Computed values

With binary-encounter-Bethe (BEB) theory on Hartree-Fock orbitals with an ωB97M-V threshold, we obtain for gaseous BFI (name: fluoroiodoboron) (remark: not checked against measurements) a Maxwellian electron-impact ionization rate coefficient at T$_{e}$ = 2 eV of 3.7e-16 m³/s, a Maxwellian electron-impact ionization rate coefficient at T$_{e}$ = 3 eV of 2.5e-15 m³/s, a Maxwellian electron-impact ionization rate coefficient at T$_{e}$ = 5 eV of 1.4e-14 m³/s and a Maxwellian electron-impact ionization rate coefficient at T$_{e}$ = 10 eV of 6.3e-14 m³/s.